Calculated properties

PbAl₂MgO₆ [P4/mmm] / MACE-MPA-0 (machine-learned potential) / volume: 10.7 Å³ per atom
NiCoFeMn [Pmm2], +0.8% biaxial strain in the (001) plane / PET-OMat-S (machine-learned potential) / volume: 10.9 Å³ per atom
TlInSeTe [Ima2] / PBEsol (remark: without LO-TO splitting) / top optical phonon: 213 cm⁻¹
ZnCdTe₂ [R3m] / PET-MAD-S 1.6 (machine-learned potential) / bulk modulus: 42 GPa